First-principles data

We ran LDA+U on Sr2CoZnO2S2 (No. 156) and found that its V/N is 18 Å3/atom.